Calculated properties

| crystal | system | theory | remark | nearest-neighbor distance dNN of the projectile at 0.5 fs [Å] | nearest-neighbor distance dNN of the projectile at 3.3 fs [Å] | nearest-neighbor distance dNN of the projectile at 6 fs [Å] | nearest-neighbor distance dNN of the projectile at 9 fs [Å] | nearest-neighbor distance dNN of the projectile at 13.5 fs [Å] | nearest-neighbor distance dNN of the projectile at 14.9 fs [Å] |
|---|---|---|---|---|---|---|---|---|---|
| bare Si(100) p(2x2) slab with tilted dimers | one impact of a neutral 12 eV He atom, incident along the normal, aimed at a point 0.1 Å from the middle of the widest gap between the top atoms, on a line that passes 2.00 Å from Si 1.4 Å below the top and 0.10 Å from Si 2.7 Å below the top, slab at 0 K, depths below the host's highest atom, negative above it | r2SCAN molecular dynamics | one trajectory, not a mean | 3.02 | 2.57 | 2.20 | 1.57 | 1.04 | 1.12 |